{"compound": "NbSnPt2Se8", "space_group": "P2/m", "method": "LDA", "D(E) averaged from about 0.4 eV below to about 0.4 eV above E_F [states/eV per atom]": 0.330}
{"compound": "NbTeS", "space_group": "P2/m", "method": "LDA", "D(E) averaged from about 0.4 eV below to about 0.4 eV above E_F [states/eV per atom]": 0.555}
{"compound": "ZrAuZn", "space_group": "Amm2", "method": "HISS", "D(E) averaged from about 0.4 eV below to about 0.4 eV above E_F [states/eV per atom]": 0.489}
{"compound": "TaSn3S5Se3", "space_group": "Pm", "method": "BEEF-vdW", "remark": "doubtful: it relaxed to a cell whose proportions differ from the given one's by over 8%", "D(E) averaged from about 0.4 eV below to about 0.4 eV above E_F [states/eV per atom]": 0.183}
{"compound": "Hf5S3Se5Te2", "space_group": "P3m1", "system": "under biaxial strain of +3% in the (0001) plane", "method": "SOGGA", "D(E) averaged from about 0.4 eV below to about 0.4 eV above E_F [states/eV per atom]": 0.230}
{"compound": "Ir2CdAl", "space_group": "Cmmm", "method": "MS-B86bl", "D(E) averaged from about 0.4 eV below to about 0.4 eV above E_F [states/eV per atom]": 0.471}
{"compound": "Pd3Pt5In4", "space_group": "P-1", "method": "PBEsol", "D(E) averaged from about 0.4 eV below to about 0.4 eV above E_F [states/eV per atom]": 0.356, "G_VRH [GPa]": 59.88, "aggregate Young's modulus Y (VRH) [GPa]": 162.1, "highest Γ-point phonon frequency of the simulation cell [cm-1]": 193.9, "E_mix (ref. Pd2In and Pt2In, both C2/m) [meV per atom]": -17.63, "Poisson's ratio (Hill)": 0.354}
{"compound": "L12 VNi3", "method": "HSE06", "D(E) averaged from about 0.4 eV below to about 0.4 eV above E_F [states/eV per atom]": 0.538, "spin polarisation in the vicinity of the Fermi level [%]": 82.71, "maximum local spin moment [Bohr magnetons]": 1.540}